First-principles data

Within r²SCAN, Sr$_3$FeN$_3$ (P6$_3$/m) is found to have a N(E) within ~0.4 eV of E$_F$ of 0.212 states/eV per atom and a maximum local spin moment of 1.784 μ_B.
A neutral vacancy on the Al sublattice (V$_\text{Al}$) (site 2 of 5) in Ni$_2$CuAl$_5$ (R3m) (32-site supercell) was studied in r2SCAN+rVV10, where its N(E) within ~0.4 eV of E$_F$ equals 0.464 states/eV per atom.
W substituting for Si in fluorite-type CoSi2 (Fm-3m) (1 in 16) was studied in LDA, where its N(E) within ~0.4 eV of E$_F$ equals 0.357 states/eV per atom.
Within r²SCAN, neutral antisite Y on the Sn sublattice (Y$_\text{Sn}$) (site 2 of 2) in Y$_8$InSn$_5$ (I$\bar{4}$) (28-site supercell) is found to have a N(E) within ~0.4 eV of E$_F$ of 0.648 states/eV per atom.
A P-on-B substitution (P$_\text{B}$) (3-fold site) in TaMn$_2$B$_4$ (Immm) (1 in every 20 substituted) was studied in HISS, where its N(E) within ~0.4 eV of E$_F$ equals 0.190 states/eV per atom, its spin polarization near E$_F$ equals 5.04 %, its net spin magnetisation per cell equals 29.18 μ_B and its maximum local spin moment equals 3.232 μ_B.
TiVC (I$\bar{4}$m2) was studied in PBEsol, where its N(E) within ~0.4 eV of E$_F$ equals 0.619 states/eV per atom.
A neutral vacancy on the Rh sublattice (v$_\text{Rh}$) (site 1 of 3) in V$_3$Rh$_5$ (Amm2) (32-site supercell) was studied in HSE06, where its N(E) within ~0.4 eV of E$_F$ equals 0.499 states/eV per atom, its spin polarization near E$_F$ equals 13.51 %, its net spin magnetisation per cell equals 16.12 μ_B and its maximum local spin moment equals 1.989 μ_B.
CaMnIn$_4$S$_8$ (R3m) was studied in LDA (remark: not the ground state), where its N(E) within ~0.4 eV of E$_F$ equals 0.141 states/eV per atom, its spin polarization near E$_F$ equals 77.79 % and its maximum local spin moment equals 4.394 μ_B.
Within MS-B86bl, a Ta-on-Zr substitution (Ta$_\text{Zr}$) (next to 3 C) in Zr$_3$AlCN (P$\bar{3}$m1) (1 in every 18 substituted) is found to have a N(E) within ~0.4 eV of E$_F$ of 0.367 states/eV per atom.
TiAuIn$_2$ (P4/mmm) was studied in r2SCAN+SOC, where its N(E) within ~0.4 eV of E$_F$ equals 0.528 states/eV per atom.
Within TM, a Pd-on-Hf substitution (Pd$_\text{Hf}$) in rock-salt hafnium monocarbide (x_Pd = 6.25%) is found to have a N(E) within ~0.4 eV of E$_F$ of 0.154 states/eV per atom.
Within r²SCAN, neutral H at an interstitial site (H$_\text{i}$) in La$_2$Rh$_3$Al (R$\bar{3}$m) (24-site supercell) is found to have a N(E) within ~0.4 eV of E$_F$ of 0.414 states/eV per atom.
Within r²SCAN, Ba2LaCo2TaO8 (P4/mmm) is found to have a N(E) within ~0.4 eV of E$_F$ of 0.127 states/eV per atom, a spin polarization near E$_F$ of -36.98 % and a maximum local spin moment of 2.409 μ_B.
Within AM05, a neutral vacancy on the S sublattice (V$_\text{S}$) in FeCo$_2$S$_4$ (I4$_1$/amd) (28-site supercell) is found to have a N(E) within ~0.4 eV of E$_F$ of 0.828 states/eV per atom, a spin polarization near E$_F$ of -24.55 %, a net spin magnetisation per cell of 9.783 μ_B and a maximum local spin moment of 2.897 μ_B.
Within LDA, MgNi$_2$Sb (Fm$\bar{3}$m) is found to have a N(E) within ~0.4 eV of E$_F$ of 0.476 states/eV per atom.
Ga substituting for Zn (site 2 of 2) in TaPt4Zn3 (P4/mmm) (8.33% Ga) was studied in vdW-DF-cx, where its N(E) within ~0.4 eV of E$_F$ equals 0.337 states/eV per atom.
A neutral vacancy on the O sublattice (V$_\text{O}$) (4-fold site) in NaUO$_4$ (R$\bar{3}$m) (24-site supercell) was studied in HSE06 (remark: doubtful), where its N(E) within ~0.4 eV of E$_F$ equals 0.049 states/eV per atom and its spin polarization near E$_F$ equals -95.79 %.
Within r2SCAN+SOC, Mo3Al2C (P4132) is found to have a N(E) within ~0.4 eV of E$_F$ of 0.628 states/eV per atom.
Within r²SCAN, a neutral H interstitial in Ti5Ge3 (Fmmm) (32-atom cell) is found to have a N(E) within ~0.4 eV of E$_F$ of 0.942 states/eV per atom.
Within HISS, Ru2RhCo3Al6 (Pm) is found to have a N(E) within ~0.4 eV of E$_F$ of 0.162 states/eV per atom.
A neutral vacancy on the Ge sublattice (V$_\text{Ge}$) (site 4 of 5) in Ge$_5$Si$_7$C$_4$ (P1) (32-site supercell) was studied in LDA, where its N(E) within ~0.4 eV of E$_F$ equals 0.166 states/eV per atom.
Within r²SCAN, a neutral C vacancy (site 3 of 3) in NbSi4C5 (I-4m2) (50-atom cell) is found to have a N(E) within ~0.4 eV of E$_F$ of 0.188 states/eV per atom.
CuAgSb$_2$ (Pm) was studied in r²SCAN, where its N(E) within ~0.4 eV of E$_F$ equals 0.421 states/eV per atom.
A neutral vacancy on the Si sublattice (V$_\text{Si}$) in IrRhCuSi (F$\bar{4}$3m) (32-site supercell) was studied in HSE06 (remark: doubtful: the average over energy may be far from the value at the Fermi level itself, and can even change the other way), where its N(E) within ~0.4 eV of E$_F$ equals 0.388 states/eV per atom.
Within HSE06, a Zn-on-Ga substitution (Zn$_\text{Ga}$) (site 1 of 5) in Ba$_2$CuGa$_7$ (C222) (1 in every 21 substituted) is found to have a N(E) within ~0.4 eV of E$_F$ of 0.319 states/eV per atom.
Neutral H at an interstitial site (H$_\text{i}$) in Ca$_2$Mg$_5$Y (I4/mmm) (32-site supercell) was studied in SG4, where its N(E) within ~0.4 eV of E$_F$ equals 0.668 states/eV per atom.
A Ge-on-Sn substitution (Ge$_\text{Sn}$) in SnZnCrSe$_4$ (Imma) (1 in every 4 substituted) was studied in HSE06, where its N(E) within ~0.4 eV of E$_F$ equals 0.226 states/eV per atom, its spin polarization near E$_F$ equals 32.22 %, its net spin magnetisation per cell equals 11.16 μ_B and its maximum local spin moment equals 3.146 μ_B.
NiAg$_8$ (I4/mmm) was studied in r2SCAN+SOC, where its N(E) within ~0.4 eV of E$_F$ equals 0.383 states/eV per atom.
Within PBEsol, S substituting for Se (site 2 of 2) in Y8CuSe7 (I4/mmm) (1 in 14) is found to have a N(E) within ~0.4 eV of E$_F$ of 0.474 states/eV per atom.
A neutral vacancy on the Au sublattice (V$_\text{Au}$) in YAuSi (P6$_3$mc) (24-site supercell) was studied in r2SCAN+D3(BJ), where its N(E) within ~0.4 eV of E$_F$ equals 0.353 states/eV per atom.
Within r²SCAN, a Li-on-Al substitution (Li$_\text{Al}$) in TiCu$_2$Al (Fm$\bar{3}$m) (1 in every 8 substituted) is found to have a N(E) within ~0.4 eV of E$_F$ of 0.369 states/eV per atom.
PtAu$_4$Ag (Cmc2$_1$) was studied in rMS-RPBEl, where its N(E) within ~0.4 eV of E$_F$ equals 0.360 states/eV per atom.